DFT results

At the r2SCAN+rVV10 with HSE06 band edges level, Im-3m Fe(110) on top of Ia-3 Sc2O3(110) (remark: this method failed a lab check: a barrier's change between two metals on one substrate) shows an electron barrier of 1.85 eV and a hole barrier of 3.83 eV.
According to r2SCAN with HSE06 band edges, ZrGa2 on Si(111) (remark: this method failed its lab check) has an electron barrier of 0.22 eV and a hole barrier of 0.90 eV.
According to r2SCAN with hybrid band edges, MgO on a SiGe substrate (remark: a learned potential made the glass; this method failed its lab check) has an electron barrier of 1.804 eV and a hole barrier of 2.976 eV.
According to r2SCAN with HSE06 band edges, TiSi2 on 4H-SiC(000-1) (remark: this method failed its lab check) has an electron barrier of 1.65 eV and a hole barrier of 1.48 eV.